ScPd2Ag (space group P4/mmm, #123) / DFT (PBEsol) / Debye temperature (elastic): 339.5 K